We ran DFT (r2SCAN) on Li4PdSnO6 (C2) and found that its gap slope with pressure is 1.8 meV/GPa, its computed gap slope with log volume is -0.18 eV, its computed least direct gap slope with log volume is -0.76 eV and its hydrostatic bulk modulus is 103 GPa. We ran DFT (r2SCAN) on Co2 Mn3 (R-3m, no. 166) and found that its interband ε2 (0.5 eV) is 62, its interband ε2 (0.75 eV) is 32, its interband ε2 (1 eV) is 28, its interband ε2 (1.25 eV) is 30, its interband ε2 (1.5 eV) is 29 and its interband ε2 (2 eV) is 26. When Ir1 La3 N1 Se1 (P2₁/m, no. 11) is calculated with r2SCAN+rVV10 (remark: metallic, and in good metals electrons carry most of the heat), the bulk over shear modulus is 2.04, the longitudinal sound speed is 3.41 km/s, the transverse sound speed is 1.86 km/s, the mean sound speed is 2.07 km/s, the Debye temperature is 203 K and the minimum lattice thermal conductivity is 0.43 W/(m K). When Heusler Fe2TiSn (Fm-3m) is calculated with DFT (r2SCAN), the sizes of spin moments (with spin-orbit coupling, Fe) is 2.17 μB. When K2 Pu1 Te4 Ti1 (P2/m, no. 10) is calculated with r2SCAN+rVV10, the energy of formation is -1.2 eV/atom. We ran DFT (r2SCAN) on Ca4PdGe3 (Pmm2) and found that its unscreened plasma energy of free electrons is 3.07 eV, its least unscreened plasma energy over polarisations is 1.68 eV, its lowest plasmon is 12.42 eV, its sunlight absorbed by an opaque piece is 55 %, its daylight through a 10 nm film is 30 % and its width of hyperbolic range is 0.15 eV. We ran r2SCAN shifted to the HSE06 gap on LaVO4 (I41/a) and found that its onset of direct absorption at 1 per μm is 4.84 eV, its computed onset above band gap is 0.15 eV, its onset of direct absorption at 10 per μm is 4.95 eV, its direct absorption at 589 nm is 0.00 per μm and its efficiency of an ideal solar cell 0.5 μm thick by direct absorption is 0.0 %. When Bi1 K4 Pu3 Se8 (R-3m, no. 166) is calculated with r2SCAN+rVV10, the sizes of spin moments (with spin-orbit coupling, Pu) is 4.67 μB and the net spin moment (with spin-orbit coupling) is 14.56 μB per formula unit. We ran r2SCAN+rVV10 on the 189Os Mössbauer spectrum of C₁₂H₈Br₂N₂O₂Os (Pc, no. 7) and found that its isomer shift against a source of ¹⁸⁹Ir (Os) is 0.24 mm/s. When CuGa3 (Immm) is calculated with DFT (r2SCAN), the elastic constant (C11) is 124 GPa, the elastic constant (C12) is 57.9 GPa, the elastic constant (C13) is 57.1 GPa, the elastic constant (C22) is 122 GPa, the elastic constant (C23) is 62.8 GPa and the elastic constant (C33) is 113 GPa. When Na₂Cu₂Si₄O₁₁·2H₂O (P-1, no. 2) is calculated with r2SCAN+U, the energy of formation is -2.1 eV/atom. We ran DFT (r2SCAN) on Li5BiS4 (Immm) and found that its mean Bader charge (Li) is 0.89 e, its mean Bader charge (Bi) is 1.34 e and its mean Bader charge (S) is -1.45 e. When CsCmTe2 (R-3m) is calculated with r2SCAN+rVV10, the energy above hull is 0.0 meV/atom, the cohesive energy is 4.06 eV/atom, the density is 6.55 g/cm³, the net moment is 0.00 μB per formula unit and the formation energy with spin-orbit coupling is -1.560 eV/atom. When Cr1 K2 Na1 O4 (I-4, no. 82) is calculated with r2SCAN+U, the net moment is 0.0 μB/atom. When Co6 Nb5 Ta2 (R-3m, no. 166) is calculated with DFT (r2SCAN), the quadrupole coupling size (Co) is 17.3 MHz and the highest NQR line (Co) is 3.69 MHz. When Cl5 Tl1 U1 (C2/c, no. 15) is calculated with r2SCAN+U, the mean Bader charge (Tl) is 0.82 e, the mean Bader charge (U) is 2.43 e and the mean Bader charge (Cl) is -0.65 e.